Al2Au5Y (No. 71); r²SCAN; real permittivity ε′ at 633 nm -15; dielectric loss factor ε″ at 633 nm wavelength 15